compound, system, theory, remark, quadrupole coupling C_Q of ¹⁷O [MHz]
a-InGaZnO4 cooled at a rate of 270 × 10¹² K/s, "O atom (bonded to 3 Ga; 3.72 Å from the defect) at interstitial H (charge -1; as a hydroxyl; nearest metals Ga at 2.3 Å, Ga at 2.6 Å, In at 2.9 Å, Ga at 2.9 Å and Zn at 3.0 Å)", HSE06 on r2SCAN geometries, "such values missed their lab check; a learned potential made the glass; metals trap two of the electrons, and in HSE06 such forms are almost never as stable as charge +1; includes a lasting rearrangement of the glass", 4.72